Within r2SCAN, a Ga atom (bonded to 5 O; 3.71 Å from the defect) at interstitial H (charge +1; as a hydroxyl; nearest metals Ga at 2.3 Å, Ga at 2.5 Å, Zn at 2.6 Å, In at 2.7 Å and Zn at 3.2 Å) in amorphous mixed oxide of indium, gallium and zinc in the atomic proportions 2:2:1 (remark: such values missed their lab check; a learned potential made the glass) is found to have a quadrupole coupling C_Q of ⁷¹Ga of 16.6 MHz and a field-gradient asymmetry η of 0.58.

Within PBEsol (partly with r2SCAN force constants) + T-matrix and Boltzmann transport, a substitutional Rh impurity at the C site in 4H-silicon carbide (1×10²⁰ cm⁻³ defects of charge +1 on quasi-cubic C sites of the 4H lattice, mean over crystal directions, ignoring scattering by free carriers) (remark: the same calculation in r2SCAN missed its lab check on dopants that give free carriers; the defect's scattering is probably a little low; from a small supercell, whose images affect the defect strongly) is found to have a lattice thermal conductivity at 300 K (free paths limited by boundaries to 20 nm) of 22.6 W/(m K), a lattice thermal conductivity at 300 K (free paths limited by boundaries to 100 nm) of 44.5 W/(m K) and a lattice thermal conductivity at 300 K (free paths limited by boundaries to 1000 nm) of 68.0 W/(m K).

Within transition-state theory on HSE06-D3(BJ)//r2SCAN+rVV10, the reaction N-GaMe2* + H → N-GaMe(CH2)* + H2 (hydrogen abstraction by a radical; following N-H* + GaMe3 → N-GaMe2* + CH4; the grafted Ga is bonded to one N and one NH2 of the surface) on GaN (10-10) surface, NH2:Ga = 1:1 and H:N = 1:1 in the top layer, NH2 on Ga and H on N (slab model with a 0.99 nm² lateral cell) (remark: not checked against measurements) is found to have a log10 of the rate of crossing the barrier in s⁻¹ (from the gas at 1 Torr, per free site, 100 °C) of 2.7, a log10 of the rate of crossing the barrier in s⁻¹ (from the gas at 1 Torr, per free site, 200 °C) of 3.1, a log10 of the rate of crossing the barrier in s⁻¹ (from the gas at 1 Torr, per free site, 300 °C) of 3.5 and a log10 of the rate of crossing the barrier in s⁻¹ (from the gas at 1 Torr, per free site, 400 °C) of 3.7.

Within RPBE, AlN (aluminum nitride) (No. 186) (B4 phase, fixed isotropic pressure 4 GPa, tensile axis [0001], all other stresses relaxed, hydrostatic state as the reference for stress and strain) (remark: not checked against measurements) is found to have an ideal tensile strength (first peak of the true stress) of 40.5 GPa and an engineering tensile strain at the peak stress of 16.2 %.